Simulation summary

crystal, symmetry, system, method, net spin moment [μB/atom], lab value
O2RbV, #123, on the lattice of KVO2, SCAN, 0.5, -
cementite (CFe3), #62, -, r2SCAN meta-GGA, 1.7, "saturation moment per atom = 1.2 μB (cementite, 291 K, average per Fe atom at 18 C)"